HfF4(100) carrying one additional HfF4 formula unit, reaction Hf* + 4 F* + Si(CH3)3(OCH3)(g) → HfF3(OCH3)(g) + SiF(CH3)3(g) at the added Hf atom (originally bonded to 6 F), 1.52 nm² supercell by ωB97M-V//r2SCAN+rVV10 (remark: r2SCAN+rVV10 missed its lab check on which materials etch) → net reaction energy per atom removed 1.98 eV
fluorinated (111) facet of bixbyite Y2O3 carrying 3.1 F per square nanometre, reaction Y* + 3 F* + PMe3(g) → Y vacancy + YF3(PMe3)(g) at a top Y atom (originally bonded to 3 O and 3 F), 1.94 nm² supercell by r2SCAN+rVV10 (remark: not checked against measurements) → net reaction energy per atom removed 7.49 eV
LaF3(0001), reaction La* + 3 F* + 2 CH3CN(g) → La vacancy + LaF3(CH3CN)2(g) at a top La atom (originally bonded to 9 F), 1.33 nm² cell by ωB97M-V//r2SCAN+rVV10 (remark: not checked against measurements) → net reaction energy per atom removed 4.88 eV
fluorinated β-Ga2O3(010) with 11.6 F/nm², reaction Ga* + 3 F* + 3 NH3(g) → Ga vacancy + Ga(NH2)3(g) + 3 HF(g) at a top Ga atom (originally bonded to 3 F and 2 O), 1.37 nm² supercell by RPBE//r2SCAN+rVV10 (remark: r2SCAN+rVV10 missed its lab check on which materials etch; the surface is metastable, as it has a lower form) → net reaction energy per atom removed 3.71 eV
GaF3 (bulk) [R-3c], etch reaction GaF3(s) + H2O(g) → GaF2(OH)(g) + HF(g) by rev-vdW-DF2//r2SCAN+rVV10 (remark: only r2SCAN+rVV10 has a lab check's verdict) → net reaction energy per atom removed 2.36 eV
SnF4(001), reaction Sn* + 4 F* + 4 CH3SH(g) → Sn vacancy + Sn(SCH3)4(g) + 4 HF(g) at a top Sn atom (originally bonded to 6 F), 1.65 nm² cell by r2SCAN+rVV10 (remark: this method missed its lab check on which materials etch) → net reaction energy per atom removed 4.00 eV
fluorinated monoclinic HfO2(-111) surface at a F coverage of 18.3 nm⁻², reaction Hf* + 4 F* + 2 PMe3(g) → Hf vacancy + HfF4(PMe3)2(g) at a top Hf atom (originally bonded to 6 F; already out on the surface, 6.3 Å from its lattice site), on a reconstructed surface, cell area 1.31 nm² by HSE06-D3(BJ)//r2SCAN+rVV10 (remark: not checked against measurements; the surface has many rebuilt forms, and lower ones may exist; the surface is metastable, as it has a lower form) → net reaction energy per atom removed 0.73 eV
bulk CuCl2 [C2/m], etch reaction CuCl2(s) + 2 H2O(g) → Cu(OH)2(g) + 2 HCl(g) by r2SCAN+rVV10 (remark: a structure isn't fully relaxed) → net reaction energy per atom removed 3.57 eV
LaCl3 (bulk) [P63/m], etch reaction LaCl3(s) + 3 C2H6(g) → La(C2H5)3(g) + 3 HCl(g) by HSE06-D3(BJ)//r2SCAN+rVV10 (remark: only r2SCAN+rVV10 has a lab check's verdict) → net reaction energy per atom removed 11.74 eV
TiO2 (bulk) [P42/mnm], etch reaction TiO2(s) + 4 iPrOH(g) → Ti(OiPr)4(g) + 2 H2O(g) by r2SCAN+rVV10 → net reaction energy per atom removed 0.76 eV
InF3(01-12), reaction In* + 3 F* + H2O(g) → In vacancy + InF2(OH)(g) + HF(g) at a top In atom (originally bonded to 6 F), 1.17 nm² cell by ωB97M-V//r2SCAN+rVV10 (remark: r2SCAN+rVV10 missed its lab check on which materials etch) → net reaction energy per atom removed 5.12 eV
bulk CuCl [F-43m], etch reaction CuCl(s) + CH4(g) → Cu(CH3)(g) + HCl(g) by r2SCAN+rVV10 → net reaction energy per atom removed 4.05 eV